Computed values

formula; space group; case; method; remark; result
CdHgSi2Te8Tl4; P-42m; -; MVS; -; calculated band-gap energy 1.07 eV
iron; Fm-3m; moments at tetrahedral angles; AM05; doubtful: it includes the strain energy of another functional's geometry; energy relative to the FM-initialized state -16.77 meV per Fe atom
Cu3Ni4; I4/mmm; -; DFT (r2SCAN); -; magnetic moment 0.32 Bohr magnetons per atom
Au4CdNi; P4/mmm; -; DFT (LDA); -; D(E) averaged from about 0.2 eV below to about 0.2 eV above EF 0.396 states/eV per atom
AsSc5Te4; Immm; -; r2SCAN+D3(BJ); -; heat of formation -1.40 eV atom⁻¹
AlAuLa; C2/m; -; HSEsol; -; compression modulus 63 GPa
Ca2CdPSb; Cmc21; -; hybrid DFT (HSE06); -; calculated band-gap energy 1.40 eV
Mo4SnV; Cmmm; under an applied pressure of 1.5 GPa; optB88-vdW; -; D(E) averaged from about 0.2 eV below to about 0.2 eV above EF 1.010 states/eV per atom
Ge4Ni3TlY2; P-4m2; -; MACE-MPA-0 (machine-learned potential); -; heat of formation -0.48 eV atom⁻¹
Li2NaRh3S6; R-3; -; TPSS; -; hole effective mass (harmonic mean over directions) 1.365 m_0
HfMo4Ta3; P4/mmm; -; PET-OMat-S (machine-learned potential); -; minimum optical phonon frequency ω_min at the Γ point (imaginary modes negative) 92.23 1/cm
PdS2Br6; P-1; -; SevenNet-0+D3(BJ) (machine-learned potential); without LO-TO splitting; highest phonon wavenumber at q = 0 (without LO–TO splitting) 342 1/cm
Al2BaO6Zr; R32; -; WC; doubtful: it includes the strain energy of another functional's geometry; heat of formation -3.06 eV atom⁻¹
Hg3La2Pt3; Amm2; (001)-plane biaxial strain: -2.4%; PET-OMAD-S (machine-learned potential); -; "total energy per atom referenced to zero strain 10.04 meV per atom; half-trace of the in-plane stress tensor (compression negative) -3.139 GPa"
Ag3Cd; C2/m; -; PET-OMAD-S (machine-learned potential); -; heat of formation -0.05 eV atom⁻¹
Ga2AlNAs2; P3m1; -; SevenNet-0 (machine-learned potential); -; "elastic stiffness coefficient c44 25.79 GPa; Poisson's ratio from the Hill-averaged bulk and shear moduli 0.371; HV (empirical estimate) 2.862 GPa; aggregate compressional wave velocity VP 4.462 km s⁻¹; S-wave velocity of the polycrystalline material 2.018 km s⁻¹; θD from elastic constants 251.1 K"